First-principles data

At the ωB97X-D3(BJ) level, the reactant complex of the gas-phase reaction MoO2Br2 + Si(OH)(CH3)(OSiH3)2 → MoO2(OSi(CH3)(OSiH3)2)Br + HBr (singlet; second reactant: a molecular model of a silanol beside a methyl; surface modeled: a low-k organosilicate) shows a H-Br distance (bond that the reaction forms) of 2.64 Å and a H-Br Mayer bond order (bond that the reaction forms) of 0.02.
At the a collision-limit estimate on CCSD(T)//PBE0-D3(BJ) with Lindemann falloff level, the gas-phase reaction SiHBr3 → SiBr3 + H (remark: not checked against measurements) shows a log10 of an upper bound on the rate constant in s⁻¹ (300 °C, in 100 Pa of N2) of -18.1.
According to HSE06, the Ni_i defect in tungstenite (WS2) in #194 has a distance from the Ni atom to its nearest neighbour, S (charge +1) of 2.15 Å.
At the RPBE ΔSCF on r²SCAN+rVV10 geometries level, a C atom (in C4H12NSi; bonded to 3 H and C; one of 2 alike) of reacted SiH3(NEt2) (split into C4H12NSi (on Co and Si) and H (on Co and Si)) on clean Si-Co-Si trilayer-terminated CoSi2(111) (adsorption density 0.91 nm⁻²) (remark: its lab check passed, but had no case like this; other products may be lower) shows a core-level C 1s binding energy (from the Fermi level, calibrated to one measured line) of 284.74 eV.
According to r²SCAN+rVV10, a neutral Sn atom on Si's site in hydrogen-covered Si(001) (2×1 reconstruction, lateral strain −3.0%) (cell area 2.22 nm²) has a Hirshfeld charge of the Sn atom (in the top atomic layer) of 0.17 e, a Hirshfeld charge of the Sn atom (in the second atomic layer) of 0.09 e, a Hirshfeld charge of the Sn atom (in the third atomic layer (between the dimer rows)) of 0.10 e, a Hirshfeld charge of the Sn atom (in the third atomic layer (under a dimer row)) of 0.09 e, a Hirshfeld charge of the Sn atom (in the fourth atomic layer (between the dimer rows)) of 0.09 e and a Hirshfeld charge of the Sn atom (in the fourth atomic layer (under a dimer row)) of 0.08 e.
According to HSE06, the V_Ga defect in InGaZnO4 in #10 (cation-ordered cell, M = 0 μB at charge -1, M = 1 μB at charge -2, metastable structure in charge state -1) (remark: one charge is never the lowest (negative U); the same atoms are lower as another defect; a lower electronic state was found) has a mass-weighted displacement ΔQ between the charge states (-1/-2) of 3.19 amu^½ Å and a largest displacement of an atom between the charge states (-1/-2) of 0.19 Å.
At the HSE06 on r²SCAN geometries level, an O atom (bonded to 2 In and 2 Zn; 2.89 Å from the defect) at an O vacancy (charge 0; the missing O was bonded to 1 In and 2 Zn; nearest metals Zn at 1.6 Å, Zn at 1.7 Å, In at 1.9 Å, Zn at 3.0 Å and Zn at 3.0 Å) in amorphous In-Ga-Zn-O (In:Ga:Zn = 1:3:6) (remark: such values missed their lab check; a learned potential made the glass) shows a quadrupole coupling C_Q of ¹⁷O of -3.27 MHz.
According to ωB97X-D3(BJ), gaseous GeMe2I⁻ (singlet, anion of: iododimethylgermanium) has a Ge-C distance (center to ligand) of 2.025 Å, a Ge-I distance of 2.720 Å, a C-Ge-C angle of 95 degrees and a C-Ge-I angle of 94 degrees.